CsNb4O5F (P4/mmm) | r2SCAN, from the Fermi surface | mean intraband plasma frequency 2.53 eV
CrPSe2S2 (C2/m) | r2SCAN+DMFT at 600 K with no U on the anions, paramagnetic, at long wavelengths | long-wavelength refractive index from DMFT 2.92
vanadium(II) fluoride (VF2) (P42/mnm) | DFT (r2SCAN) | G 28 GPa | modulus of elasticity in tension 77 GPa
thortveitite-type cadmium pyrovanadate | r2SCANh | heat of formation -2.18 eV/atom
wolframite-type scandium niobate | r2SCAN with independent particles and HSE06's gap, where absorption reaches 1 per μm (remark: by direct transitions alone, 0.10 eV above the indirect gap) | absorption onset (α = 1 μm⁻¹) 5.30 eV
Pr3Pt8Ga3 (Immm) | a learned potential, harmonic, on a structure that the potential relaxed and DFT didn't | frequency of the softest zone-centre optic mode with a machine-learning interatomic potential (negative when imaginary) 19 cm^-1 | highest zone-centre mode wavenumber from an ML force field neglecting LO/TO splitting 290 cm^-1 | MLIP-predicted frequency of the softest cell-doubling mode (negative for an unstable mode) 8 cm^-1 | largest imaginary phonon frequency from a machine-learning potential (given as negative, 0 if none) 0 cm^-1 | maximum phonon frequency (machine-learning potential) 292 cm^-1 | average vibrational frequency calculated with a machine-learned force field 114 cm^-1
chalcopyrite ZnSnP2 (I-42d), temperature: 300, grain: 20, mass of: Sn, mass: 72.6 | Boltzmann equation in r2SCAN, with Sn's mass set to 72.6 | r2SCAN Boltzmann-transport lattice thermal conductivity κ_lat at 300 K, averaged over x, y and z, with the mass of one element artificially changed 37.49 W m-1 K-1 | phonon thermal conductivity κph in the highest-κ direction at 300 K, from the Boltzmann equation with r2SCAN and a modified mass for one element 37.56 W m-1 K-1 | smallest principal component of the lattice thermal conductivity tensor at 300 K from the Boltzmann transport equation with r²SCAN and a modified mass for one element 37.36 W m-1 K-1 | ratio of κph along the most conductive direction to that along the least conductive at 300 K with one element assigned a different mass (Boltzmann transport, r²SCAN meta-GGA) 1.01 | direction-averaged κL at 300 K without isotope scattering (r2SCAN phonon BTE, modified atomic mass for one element) 40.54 W m-1 K-1 | mean phonon Γ/ω at 300 K (r2SCAN BTE, atomic mass of one species altered) 0.71 %
Zr6Ru7Al16 (Fm-3m) | DFT (r2SCAN) | bulk elastic modulus 158 GPa
chalcopyrite BeSiAs2 (I-42d) | Meep, on r2SCAN+rVV10 with the gap of HSE06 | efficiency of one zone of a flat lens at a wavelength of 532 nm 83.7 %
CaCoRuO5 (P-1) | DFT (r2SCAN) | bulk elastic modulus 129 GPa
zirconium diselenide (ZrSe2) (P-3m1) | AMSET without the carriers' screening of phonons (r2SCAN's bands fitted to HSE06's, with spin-orbit coupling) | electrical conductivity at an electron concentration of 10¹⁹ cm⁻³ and 900 K (AMSET) 29 S/cm
Fe3Pd8 (C2/m) | DFT (r2SCAN) | V/N 14.3 Å^3/atom
ScInS3 (Fddd), (311)-oriented surface | DFT (r2SCAN) | γ_surf 0.48 J/m²
HfPtAl (P-62m) | DFT (r2SCAN) | electron-phonon resistivity at 300 K 63.0 micro-ohm cm
Zr5N6 (C2/m), (10-1)-oriented surface | DFT (r2SCAN) | γ_surf 1.32 J/m²
2H-WS2 (P63/mmc) | a photodiode's simulation (drift-diffusion, with HSE06's gap and carriers and r2SCAN+rVV10's spectrum) | bandwidth-efficiency product (BEP) 0.00 GHz | QE at 940 nm 0.00 %